Simulation summary

With DFT-r2SCAN, we obtain for an O atom (bonded to 1 In and 2 Zn; 3.10 Å from the defect) at an O vacancy (charge +2; the missing O was bonded to 1 In, 2 Ga and 1 Zn; nearest metals In at 2.4 Å, Ga at 2.5 Å, Zn at 2.5 Å, Ga at 2.7 Å and Ga at 3.3 Å) in amorphous InGaZnO4 of low density (5.53 g/cm³) (remark: such values missed their lab check; a learned potential made the glass) a quadrupole coupling C_Q of ¹⁷O of 5.68 MHz and a field-gradient asymmetry η of 0.52.